Task: estimate the r2SCAN result for LaYAl (I4mm).
Answer: electric field gradient V_zz at La -14.6 ×10²¹ V/m², asymmetry parameter of the electric field gradient at La 0.00, magnitude of e²qQ/h at the La site 72.5 MHz, frequency of the uppermost La NQR line 15.5 MHz, electric field gradient V_zz at Y -2.82 ×10²¹ V/m² and asymmetry parameter of the electric field gradient at Y 0.00

Q: What does r2SCAN+rVV10 give for C5H4CaN2O5 (P2_1/c)?
A: The energy spacing of the two uppermost valence bands is 0.00 eV.